Computed values

Cl_Mo substitution at the coincidence-site-lattice interface between tetragonal MoSi₂(110) and a graphene bilayer, one solute atom per 0.71 nm², matched at 4:13 surface cells, rotated by 13.9°, graphene strained by 2.1% and 1.8%
functional: r²SCAN+rVV10
remark: not checked against measurements; an idealized interface, with no sites tried inside the graphene
substitutional-solute segregation energy to the MoSi₂ fracture surface from bulk MoSi₂ (negative for favorable segregation): -6.85 eV

S substituted for Si at the coincidence interface of tetragonal MoSi₂(110) and the TiN(001) surface, one solute per 1.06 nm² of interface, lattice-matched at 6:12 surface cells with a 1.7° twist, mismatch strain of 2.7% and -3.8% taken up by TiN
functional: r2SCAN meta-GGA
remark: not checked against measurements; an idealized interface, with no sites tried inside the TiN
segregation energy at the TiN fracture surface relative to substitutional solute in bulk MoSi₂ (negative if favourable): -1.61 eV